At the DFT-r2SCAN level, FePdP (P4/nmm) (remark: doubtful: two programs disagree under PBEsol) shows a DOS spin polarization near E_F of -73.43 %. At the SevenNet-l3i5 (machine-learned potential) level, BaAl2Ti2O8 (P-3) (remark: without LO-TO splitting) shows a maximum zone-center phonon frequency (no LO-TO splitting) of 966 1/cm. According to DFT-PBEsol, pyrochlore Y2V2O7 (pressure: 3 GPa) has a magnetic moment of 0.18 μB per atom. At the SevenNet-0 (machine-learned potential) level, MgZnSe2 (R3m) (remark: without LO-TO splitting) shows a maximum zone-center phonon frequency (no LO-TO splitting) of 293 1/cm. At the DFT-HSE06 level, InAl5P2As4 (P3m1) (pressure: 0.5 GPa) shows a computed lowest direct bandgap of 1.987 eV and a hole effective mass (harmonic mean over directions) of 0.308 m_e. According to DFT-HSE06, HgSn3TeSe3 (Amm2) (cell parameters taken from PbSn3TeSe3) has a computed bandgap energy of 0.00 eV. At the MACE-MPA-0 (machine-learned potential) level, Ta6MoW4Ru (Imm2) shows a bulk modulus of 304 GPa. At the rev-vdW-DF2 level, Bi5SbS4Te5 (P3m1) shows an enthalpy of formation of -0.29 eV/atom.